Simulation summary

1. CdMg3S4 (space group Pmn2_1): HSEsol formation energy from the elements -1.37 eV per atom
2. TiNa4O4 (space group P-1): r2SCAN formation energy from the elements -2.31 eV per atom
3. wolframite-type NiMoO4 (space group P2/c): r2SCAN+U formation energy from the elements -1.74 eV per atom; vs lab value: NiMoO4 (C2/m): formation enthalpy = -251.3 kcal/mol, or -1.816 eV/atom (298 K)
4. Pd2RhTi3Si3 (space group Amm2): r2SCAN formation energy from the elements -0.88 eV per atom
5. Co2BeRb2Se4 (space group P4_2/nnm): r2SCAN formation energy from the elements -0.84 eV per atom
6. MoGdO4Cl (space group C2/m): r2SCAN formation energy from the elements -2.71 eV per atom
7. AlOF (space group I41md): r2SCAN+D4 formation energy from the elements -3.43 eV per atom
8. BaB5C (space group P4mm): PBE formation energy from the elements -0.25 eV per atom
9. Mn3CoTe4 (space group I-42m): r2SCAN+rVV10 formation energy from the elements -0.39 eV per atom
10. Cu3PbO4 (space group Imma): r2SCAN formation energy from the elements -0.86 eV per atom
11. AlLi3F6 (space group R3): PBE formation energy from the elements -3.20 eV per atom; vs lab value: AlLi3F6 (B): formation enthalpy = -808.7 kcal/mol (298 K)
12. Li2CaNi6Rh3 (space group R-3m): PBE formation energy from the elements -0.03 eV per atom